Simulation summary

With GGA-PBEsol, we obtain for bixbyite aluminium oxide (Ia-3, no. 206) a rigidity modulus of 132 GPa and a Young's modulus of 330 GPa. As measured, Al2O3 (phase not stated) has a shear modulus of 148 GPa (ceramic) and a Young's modulus of 400 GPa (fiber).
Calculations on Ni3Ga2Al (P6/mmm) with r²SCAN yield a rigidity modulus of 84 GPa and a Young's modulus of 211 GPa.